formula  method  volume [Å³/atom]
delafossite PdCrO2  r²SCAN+U  11.2